With vdW-DF-cx, we obtain for alpha-Li2IrO3 (remark: the same as without the splitting, since it is a metal in vdW-DF-cx) a highest phonon at Γ with LO-TO splitting of 599 cm⁻¹.

With r²SCAN, we obtain for delafossite CuInO2 a highest phonon at Γ with LO-TO splitting of 715 cm⁻¹.

With r²SCAN, we obtain for 1T-ZrSe2 a highest phonon at Γ with LO-TO splitting of 260 cm⁻¹.

Experimentally, CuBr (F-43m) has a zone-centre LO phonon of 169 cm⁻¹ (from spacing of broad-band emission structure, low temperature, luminescence phonon structure). Calculations on gamma-CuBr with r2SCAN+rVV10 yield a highest phonon at Γ with LO-TO splitting of 165 cm⁻¹ and a LO phonon at Γ of 165 cm⁻¹.

Calculations on Nb2CAs MAX phase with LAK (remark: the same as without the splitting, since it is a metal in LAK) yield a highest phonon at Γ with LO-TO splitting of 582 cm⁻¹.

Experiment gives GaAs (F-43m) a zone-centre LO phonon of 290 cm⁻¹ (n-type, approximate). With PBE0, we obtain for zinc-blende GaAs in F-43m a highest phonon at Γ with LO-TO splitting of 293 cm⁻¹ and a LO phonon at Γ of 293 cm⁻¹.

Calculations on monoclinic KPb2Cl5 in P21/c, #14 with r2SCAN+D4 (remark: it relaxed far from the starting structure) yield a highest phonon at Γ with LO-TO splitting of 229 cm⁻¹.

With r²SCAN, we obtain for orthorhombic TbMnO3 (remark: with HSE06's ε∞) a highest phonon at Γ with LO-TO splitting of 730 cm⁻¹.

In experiments on RbF (Fm-3m), the zone-centre LO phonon is 286 cm⁻¹ (infrared reflectivity oscillator fit). Calculations on rock-salt RbF in Fm-3m with PBE+D3 yield a highest phonon at Γ with LO-TO splitting of 263 cm⁻¹ and a LO phonon at Γ of 263 cm⁻¹.

In the lab, YbTe (Fm-3m) shows a zone-centre LO phonon of 145 cm⁻¹ (IR). With r2SCAN+D3, we obtain for B1 YbTe (remark: the same as without the splitting, since it is a metal in r²SCAN+D3) a highest phonon at Γ with LO-TO splitting of 123 cm⁻¹.

With BEEF-vdW, we obtain for URu2Si2 in I4/mmm (remark: the same as without the splitting, since it is a metal in BEEF-vdW) a highest phonon at Γ with LO-TO splitting of 423 cm⁻¹.

With revPBE, we obtain for KEuGeS4 in P21 (remark: the same as without the splitting, since it is a metal in revPBE) a highest phonon at Γ with LO-TO splitting of 380 cm⁻¹.

Measurements on CdO (Fm-3m) find a zone-centre LO phonon of 527 cm⁻¹ (cubic). With BLYP, we obtain for CdO in Fm-3m (remark: the same as without the splitting, since it is a metal in BLYP) a highest phonon at Γ with LO-TO splitting of 204 cm⁻¹.

Calculations on tetragonal Ca12Al14O33 in I-4, #82 with GGA-PBE yield a highest phonon at Γ with LO-TO splitting of 893 cm⁻¹.

With revPBE+D3, we obtain for 2H-WSe2 in P63/mmc a highest phonon at Γ with LO-TO splitting of 311 cm⁻¹.

With r2SCAN+D3, we obtain for zero-dimensional perovskite Cs4PbBr6 in R-3c a highest phonon at Γ with LO-TO splitting of 129 cm⁻¹.

Calculations on anti-ReO3 Cu3N with PBE0 yield a highest phonon at Γ with LO-TO splitting of 677 cm⁻¹ and a LO phonon at Γ of 677 cm⁻¹.

With HSE06+D3, we obtain for rutile-type MnF2 (remark: D3 may have made this false) a highest phonon at Γ with LO-TO splitting of 503 cm⁻¹.

Calculations on trigonal BiTeI in P3m1, #156 with GGA-PBE yield a highest phonon at Γ with LO-TO splitting of 147 cm⁻¹.

Experiment gives CaSe (Fm-3m) a zone-centre LO phonon of 220 cm⁻¹. Calculations on rock-salt CaSe in Fm-3m with BLYP yield a highest phonon at Γ with LO-TO splitting of 246 cm⁻¹ and a LO phonon at Γ of 246 cm⁻¹.

Calculations on Li2ZrF6 in P-31m with r2SCAN+rVV10 yield a highest phonon at Γ with LO-TO splitting of 643 cm⁻¹.

With r2SCAN0, we obtain for wolframite-type ZnWO4 a highest phonon at Γ with LO-TO splitting of 951 cm⁻¹.

Measurements on ZrO2 (Fm-3m) find a zone-centre LO phonon of 680 cm⁻¹ (fluorite). With revPBE+D3, we obtain for c-ZrO2 a highest phonon at Γ with LO-TO splitting of 649 cm⁻¹ and a LO phonon at Γ of 649 cm⁻¹.

As measured, Ge (Fd-3m) has a zone-centre LO phonon of 298 cm⁻¹ (diamond, 290 K). Calculations on Ge with optB86b-vdW (remark: the same as without the splitting, since it has no polar mode) yield a highest phonon at Γ with LO-TO splitting of 280 cm⁻¹.

Calculations on delafossite CuGaO2 in R-3m, #166 with GGA-PBEsol yield a highest phonon at Γ with LO-TO splitting of 736 cm⁻¹.

With PBE0, we obtain for rhombohedral Sn4As3 in R-3m, #166 (remark: the same as without the splitting, since it is a metal in PBE0) a highest phonon at Γ with LO-TO splitting of 180 cm⁻¹.

Calculations on YVO4 in I41/amd with PBE0 yield a highest phonon at Γ with LO-TO splitting of 993 cm⁻¹.

With r²SCAN, we obtain for tetragonal LiYF4 in I41/a, #88 a highest phonon at Γ with LO-TO splitting of 587 cm⁻¹.

Calculations on orthorhombic Bi2S3 with r²SCAN yield a highest phonon at Γ with LO-TO splitting of 305 cm⁻¹.

Calculations on beta-MnS with PBE+D3 (remark: D3 may have made this false) yield a highest phonon at Γ with LO-TO splitting of 339 cm⁻¹ and a LO phonon at Γ of 339 cm⁻¹.

With GGA-PBEsol, we obtain for α-Ti3AlC2 (remark: the same as without the splitting, since it is a metal in PBEsol) a highest phonon at Γ with LO-TO splitting of 673 cm⁻¹.

Measurements on Sn (Fd-3m) find a zone-centre LO phonon of 6 THz, or 200 cm⁻¹ (α (diamond type)). Calculations on gray tin (Sn) with r2SCAN0 (remark: the same as without the splitting, since it has no polar mode) yield a highest phonon at Γ with LO-TO splitting of 204 cm⁻¹.